Computed values

Compound & Case & Theory & Remark & Result \\
\hline
bare diamond(100), with symmetric dimers (2×1) & C atom (in C2H3O2; bonded to 2 O and C, and to C of the surface) of reacted acetic acid (split into C2H3O2 (on C) and H (on C)), coverage 0.99 per nm² & HSE06 ΔSCF on r²SCAN+rVV10 geometries & other products may be lower & C 1s core-level binding energy (CLBE, from the surface's pre-adsorption vacuum level, aligned to one measured peak) 293.33 eV; C 1s relative binding energy (substrate line set to zero) 2.33 eV \\
hydroxylated monoclinic ZrO2(-111), with 4.5 bridging OH per nm² & C atom (bonded to O and Ru; one of 2 alike) of intact adsorbed RuCpEt(CO)2, coverage 0.75 per nm² & HSE06 ΔSCF on r²SCAN+rVV10 geometries & its lab check passed, but had no case like this & C 1s core-level binding energy (CLBE, from the surface's pre-adsorption vacuum level, aligned to one measured peak) 292.84 eV \\
hydroxylated m-HfO₂(001) slab with 7.6 bridge-bonded OH per nm² of surface & C atom (in C2H5Zn; bonded to 2 H, C and Zn) of the adsorbed product of the step O-H* + ZnEt2 → O-ZnEt* + C2H6, coverage 0.95 × 10¹⁴ cm⁻² & PBEsol ΔSCF on r²SCAN+rVV10 geometries & its lab check passed, but had no case like this; the product may have lower forms & C 1s core-level binding energy (CLBE, from the surface's pre-adsorption vacuum level, aligned to one measured peak) 288.56 eV \\
hydroxyl-covered α-Al₂O₃(1-102) bearing 4.1 bridging and 4.1 terminal OH per nm² & C atom (bonded to 3 H and C) of intact adsorbed EtOH, coverage 0.82 × 10¹⁴ cm⁻² & PBEsol ΔSCF on r²SCAN+rVV10 geometries & - & C 1s core-level binding energy (CLBE, from the surface's pre-adsorption vacuum level, aligned to one measured peak) 290.27 eV \\
hydroxylated (001) face of anatase-phase TiO₂ bearing 4.7 terminal OH groups per square nanometer & C atom (in C7H11NTi; bonded to H, 2 C and Ti; one of 5 alike) of the adsorbed product of the step O-H* + O-Ti(C5H5)(NMe2)2* → (O)2Ti(C5H5)(NMe2)* + HNMe2 (earlier: TiCp(NMe2)3 binds at O-H and loses NMe2 as HNMe2), coverage 0.78 × 10¹⁴ cm⁻² & PBEsol ΔSCF on r²SCAN+rVV10 geometries & its lab check passed, but had no case like this; the real surface's full reconstruction is left out; the product may have lower forms & C 1s core-level binding energy (CLBE, from the surface's pre-adsorption vacuum level, aligned to one measured peak) 289.80 eV \\
clean (110) surface of molybdenum & C atom (bonded to H, O and 2 C; one of 4 alike) of intact adsorbed Ti(OiPr)4, coverage 0.65 × 10¹⁴ cm⁻² & RPBE ΔSCF on r²SCAN+rVV10 geometries & its lab check passed, but had no case like this & binding energy of the C 1s photoemission line (zero at the Fermi level, calibrated using one measured line) 286.64 eV \\
SiO₂(101) (α-cristobalite, OSiMe3: 2.4 nm⁻², OH: 2.4 nm⁻²) & C atom (in a molecule with no bond to the surface; bonded to H and 2 C; one of 5 alike) of intact adsorbed SiPh(OMe)3, coverage 0.61 × 10¹⁴ cm⁻² & PBEsol ΔSCF on r²SCAN+rVV10 geometries & its lab check passed, but had no case like this; one of several forms of this termination & C 1s core-level binding energy (CLBE, from the surface's pre-adsorption vacuum level, aligned to one measured peak) 290.03 eV \\
(2×1)-reconstructed Ge(100) surface with one Ge–OH and one Ge–H per dimer, all Ge–OH on the same side of the row & C atom (in C5H2F6O2; bonded to 2 C and O) of reacted hexafluoroacetylacetone (enol) (turned into C5H3F6O3 (with OH from the slab, on Ge)), coverage 0.78 × 10¹⁴ cm⁻² & PBEsol ΔSCF on r²SCAN+rVV10 geometries & its lab check passed, but had no case like this; other products may be lower; less sure, as electrons probably drifted into a level that the hole pulls down & C 1s core-level binding energy (CLBE, from the surface's pre-adsorption vacuum level, aligned to one measured peak) 291.71 eV \\
clean (111) surface of platinum & C atom (in C2H6Si; bonded to 3 H and Si; one of 2 alike) of the adsorbed product of the step SiMe3* → SiMe2* + Me* (earlier: SiMe3(NMe2) dissociates at its bond to NMe2), coverage 0.94 × 10¹⁴ cm⁻² & RPBE ΔSCF on r²SCAN+rVV10 geometries & its lab check passed, but had no case like this; the program warned about the relaxation's electronic state; the product may have lower forms & binding energy of the C 1s photoemission line (zero at the Fermi level, calibrated using one measured line) 283.53 eV \\
amorphous Ta₂O₅ with 4.7 OH groups/nm² & C atom (in C2H5Al; bonded to 3 H and C) of the adsorbed product of the step O-H* + O-AlEt2* → (O)2AlEt* + C2H6 (earlier: AlEt3 monomer binds at O-H and loses Et as C2H6), coverage 0.79 × 10¹⁴ cm⁻² & HSE06 ΔSCF on r²SCAN+rVV10 geometries & its lab check passed, but had no case like this; one small patch, and a learned potential made the glass; the surface is metastable, as it has a lower form; the product may have lower forms & C 1s core-level binding energy (CLBE, from the surface's pre-adsorption vacuum level, aligned to one measured peak) 289.10 eV \\
(111) face of silicon in which each topmost atom carries one CH₃ & surface C atom (bonded to 2 H and Si, and to Ru of the adsorbate; 0.1 Å above the adsorbate-free surface's top heavy atom) beside reacted RuO4 (split into HORu (with H from the slab, on C) and 3 × O (on Si)), coverage 0.87 × 10¹⁴ cm⁻² & r²SCAN ΔSCF on r²SCAN+rVV10 geometries & its lab check passed, but had no case like this; other products may be lower & C 1s core-level binding energy (CLBE, from the surface's pre-adsorption vacuum level, aligned to one measured peak) 287.08 eV \\
hydroxylated (010) surface of β-Ga₂O₃ with OH densities of 5.8 nm⁻² (terminal) and 5.8 nm⁻² (bridging) & C atom (in C4H10GaO3; bonded to 3 H and C) of the adsorbed product of the step O-GaEt2* + O3 → O-GaEt(CH2CH2-OOOH)* (earlier: GaEt3 binds at O-H and loses Et as C2H6), coverage 0.73 × 10¹⁴ cm⁻² & PBEsol ΔSCF on r²SCAN+rVV10 geometries & its lab check passed, but had no case like this; the product may have lower forms & C 1s core-level binding energy (CLBE, from the surface's pre-adsorption vacuum level, aligned to one measured peak) 289.54 eV \\